RPBE//rev-vdW-DF2 gives HCO adsorbed on Ir(211) with a precoverage of 1.8 CH2CHCH2 nm⁻² (surface cell area 1.09 nm²) (remark: the same calculation in rev-vdW-DF2 missed its lab check on clean surfaces) an energy of formation from CH4(g), H2O(g) and H2(g) of 1.34 eV and an adsorption energy difference from the bare surface (positive if weaker) of 0.16 eV.

HISS predicts that the V_O+H complex in a-InSnO with In:Sn = 9:1 (site-averaged, Fermi level at the conduction band minimum (n-type limit), ½O2 and ½H2 references) (remark: a learned potential made the glass; not checked against measurements; some of its traps are shallow in r2SCAN, and may ionise in a larger cell; at some sites another trap is over 1 eV lower) has a formation energy of the defect in the -1 charge state of 5.55 eV.

r2SCAN+rVV10 predicts that an O vacancy near the a-Al2O3/monolayer-MoS2 interface (1.5 Å from interface 1 on the amorphous Al2O3 side, site bound to 3 Al, Fermi energy at the valence band edge of the MoS2 monolayer, chemical potential from molecular O2) (remark: one site in one model; a charge may be bound only by the small cell; not checked against measurements) has a formation energy, charge state +1 of 4.49 eV.

HISS predicts that O-vacancy defect near the interface of an amorphous Al2O3 film on amorphous SiO2 (4.7 Å from interface 1 in a-SiO2, coordinated by 2 Si, EF at the a-Al2O3 VBM, chemical potential referenced to O2 molecules) (remark: one site in one model; its rebonding leaves an atom further out short of a bond; not checked against measurements) has a formation energy, charge state +2 of -0.07 eV.

hybrid DFT (HSE06) gives an O vacancy near the interface of amorphous Al2O3 on ZnO(11-20) (4.2 Å into the amorphous Al2O3 from interface 2, at a site bonded to 3 Al, Fermi level at the VBM of ZnO, against O2 molecules) (remark: one site in one model; not converged with the cell's size; a lower structure may be missing; not checked against measurements) a formation energy, charge state +2 of -1.22 eV.

rev-vdW-DF2 gives cyclo[CCHCH2CHCCHCH2CH] adsorbed on Pt(111) (remark: this method missed its lab check) a reaction energy of formation from gaseous CH4 and gaseous H2 of 7.19 eV.

r2SCAN+rVV10//rev-vdW-DF2 gives H* on Ru(0001) with 4.9 pre-adsorbed I* per nm² (surface cell area 1.02 nm²) (remark: the same calculation in rev-vdW-DF2 missed its lab check on clean surfaces) a formation energy with H2(g) as the reference state of -0.43 eV and an adsorption energy difference from the bare surface (positive if weaker) of 0.29 eV.

rev-vdW-DF2 predicts that AlH(CH3)/Al3Ti(110) (Al-terminated, Al precoverage 17.1 nm⁻²) (surface cell area 1.4 nm²) (remark: this method missed its lab check on clean surfaces) has a reaction energy for formation from Al(s) and CH4(g) of 0.30 eV and an adsorption energy difference from the bare surface (positive if weaker) of 0.48 eV.

DD-PBE0 gives molecular O2 at an interstitial site in a-Ga-Zn-O (Ga:Zn atomic ratio 5:1) (adjacent to a void, where the charge 0 state is a triplet O2 molecule with no metal bound to either O, Fermi energy at the conduction band edge, relative to gaseous O2) (remark: a learned potential made the glass; not checked against measurements, and a related check on crystals missed; without dispersion; one site in one model) a formation energy of the defect in the 0 charge state of 0.94 eV, a formation energy of the defect in the -1 charge state of -1.12 eV and a formation energy of the defect in the -2 charge state of -2.51 eV.

r2SCAN+rVV10//rev-vdW-DF2 predicts that CHCHCCC adsorbed on Al/Cu-terminated η2-CuAl(001) (axes b < c < a) (remark: the same calculation in rev-vdW-DF2 missed its lab check) has a reaction energy of formation from gaseous CH4 and gaseous H2 of 8.48 eV.

DFT (r2SCAN) gives interstitial hydrogen near the interface between amorphous ZrO2 and the underlying amorphous Al2O3 (host a-ZrO2, depth from interface 2: 5.8 Å, bonded neighbors: 1 O at q = +1, 2 Zr at q = -1, Fermi level: VBM of a-ZrO2, reservoir: H2 molecules) (remark: one site in one model; its depth differs with its charge; not checked against measurements) a formation energy, charge state +1 of -2.77 eV.

hybrid DFT (HSE06) predicts that an O vacancy near the interface of Hf0.5Zr0.5O2/SiO2 on Si(001) (4.6 Å into the amorphous Hf0.5Zr0.5O2 from interface 2, the first interface of SiO2 with Hf0.5Zr0.5O2, at a site bonded to 2 Hf + 1 Zr, Fermi level at the VBM of Si, against O2 molecules) (remark: one site in one model; a nearby site is lower; a lower state of another sort isn't counted; not checked against measurements) has a formation energy, charge state 0 of 6.02 eV.

hybrid DFT (HSE06) gives a vacant O site near the interface of amorphous Al2O3 on bixbyite-phase In2O3(001) (3.1 Å into the amorphous Al2O3 from interface 2, at a site bonded to 3 Al, Fermi level at the VBM of bixbyite In2O3, against O2 molecules) (remark: one site in one model; not checked against measurements) a formation energy, charge state +1 of 2.85 eV and a formation energy, charge state 0 of 6.17 eV.

HISS gives interstitial oxygen near the Si(001)/SiO2 interface (model 3) (depth 0.1 Å into Si measured from interface 1, 2 Si neighbours bonded at charge 0, 2 Si at charge -2, Fermi energy at the Si VBM, O2-molecule reference) (remark: one site in one model; not checked against measurements) a formation energy, charge state 0 of -4.21 eV.

rev-vdW-DF2 gives COOH adsorbed on the Rh(211) surface precovered with 5.6 × 10^14 Cl atoms/cm² (surface cell area 1.07 nm²) (remark: this method missed its lab check on clean surfaces; the layer rearranges into a higher form than its reference, and a lower one may exist) an energy of formation from H2O(g), CH4(g) and H2(g) of 1.69 eV and an adsorption energy difference from the bare surface (positive if weaker) of 0.73 eV.

r2SCAN+rVV10//rev-vdW-DF2 predicts that Pt(CH3)3Cp adsorbed on Si-terminated PtSi(011) (axes b < a < c) precovered with 5.7 I per nm² (1.58 nm² cell) (remark: the same calculation in rev-vdW-DF2 missed its lab check on clean surfaces) has a formation energy (against Pt(CH3)3Cp(g)) of -0.51 eV.

RPBE//rev-vdW-DF2 gives Co(CH3CH(CH3)NC(CH2)NCH(CH3)CH3) adsorbed on Co/Si-terminated CoSi2(110) (remark: the same calculation in rev-vdW-DF2 missed its lab check) a formation energy (reference phases: Co(s), CH4(g), NH3(g), H2(g)) of 8.60 eV.

DFT (r2SCAN) predicts that an O vacancy near the interface of amorphous HfO2 on amorphous Al2O3 (0.9 Å into the amorphous HfO2 from interface 1, at a site bonded to 1 Al + 2 Hf, Fermi level at the VBM of amorphous HfO2, against O2 molecules) (remark: one site in one model; the defect moves or rebonds away from this site; not converged with the cell's size; a lower structure may be missing; not checked against measurements) has a formation energy, charge state +2 of 0.11 eV.

r2SCAN+rVV10//rev-vdW-DF2 gives CH3CH(CH3)N adsorbed on Al-terminated NiAl(100) (remark: the same calculation in rev-vdW-DF2 missed its lab check) an energy of formation from CH4(g), NH3(g) and H2(g) of 1.22 eV.

hybrid DFT (HSE06) predicts that N_O near the a-Al2O3/a-InGa3Zn2O8 interface (5.2 Å into the amorphous Al2O3 from interface 1, at a site bonded to 4 Al, Fermi level at the VBM of amorphous InGa3Zn2O8, against N2 molecules and O2 molecules) (remark: one site in one model; includes a wider rearrangement of the stack; not converged with the cell's size; not checked against measurements) has a formation energy, charge state +5 of -3.29 eV and a formation energy, charge state +4 of -1.15 eV.

hybrid DFT (HSE06) predicts that interstitial O near the interface of Al2O3 on GaN(0001) (2.2 Å into the GaN from interface 1, the Ga face, (0001), of GaN against Al2O3, bonded to 4 Ga at charge +2, bonded to 3 Ga at charge -2, Fermi level at the VBM of GaN, against O2 molecules) (remark: one site in one model; not converged with the cell's size; not checked against measurements) has a formation energy, charge state -2 of 6.63 eV.

rev-vdW-DF2 predicts that AlCp adsorbed on Al-terminated Ni2Al3(10-11) (remark: this method missed its lab check) has a formation energy (against AlCp(g)) of -1.69 eV and a formation energy, ΔE_form, using solid Al, CH4 gas and H2 gas as references of 5.03 eV.

r2SCAN+rVV10//rev-vdW-DF2 gives atomic H adsorbed on Al/Ir-terminated IrAl(110) precovered with 2.9 CH2CHCH2 per nm² (1.02 nm² cell) (remark: the same calculation in rev-vdW-DF2 missed its lab check on clean surfaces) a formation energy with H2(g) as the reference state of -0.83 eV and an adsorption energy difference from the bare surface (positive if weaker) of -0.09 eV.

r2SCAN+rVV10//rev-vdW-DF2 predicts that cyclo[C(CH3)N(CH3)SiN(CH3)] on NiSi(010), terminated by both Ni and Si, axes b < a < c (remark: the same calculation in rev-vdW-DF2 missed its lab check) has an E_f (vs. CH4(g), NH3(g), SiH4(g), H2(g)) of 3.03 eV.